DFT results

GaAs (space group F-43m, #216), As vacancy at the Ga-type core of the Frank partial of vacancy character, (111) stacking fault bounded by a 1/3⟨111⟩ partial running along ⟨110⟩, minimum-energy core found, linear defect density 1 per 16.0 Å by r²SCAN (remark: not checked against measurements) => charge transition level ε(+1/-1) in the bulk, relative to the VBM 0.57 eV, charge transition level ε(-1/-3) in the bulk, relative to the VBM 0.81 eV